DFT results

Crystal; System; Theory; Remark; Result
Si(110), with one H on each top Si atom; "etch step (*Si)SiF3 + HF(g) + H2O(g) → *SiH + H2O(g) + SiF4(g) (HF breaking the last Si-Si back bond, with H2O as the proton's relay; once the site has reacted with 2 HF), 1.25 nm² cell"; r2SCAN+rVV10; its k-points omit Γ, so the gap may be too wide; "E_HOMO − E_vac of the slab before reaction -5.54 eV; position of the slab's lowest empty level prior to reaction, with the vacuum level set to zero -3.48 eV"
SiO₂(101) (α-cristobalite, 4.9 single silanols/nm²); "reaction O-SiH3* + H → O-SiH2* + H2 (hydrogen abstraction by a radical; following O-H* + SiH3(NiPr2) → O-SiH3* + HNiPr2; the grafted Si is bonded to one O of the surface), simulation cell of area 1.63 nm²"; r2SCAN+rVV10; -; "E_HOMO − E_vac of the slab before the reaction step -8.12 eV; slab ε_LUMO referenced to the vacuum level (before reaction) -1.52 eV; transition-state shift in the cell's outward dipole with respect to the surface before the reaction step 0.02 e Å"
amorphous Si3N4 with 4.3 NH2 and 4.3 NH per nm²; inhibitor layer of methanesulfonic acid (bound by MeSO3H + NH2* → CH3SO3* + NH3), 1.16 nm² cell, 0.9 molecules per nm²; r2SCAN+rVV10; "one patch of a glass that a learned potential made; the slab has a lower form"; "vacuum-aligned highest occupied level of the slab -4.77 eV; lowest unoccupied level of the slab relative to vacuum -0.86 eV"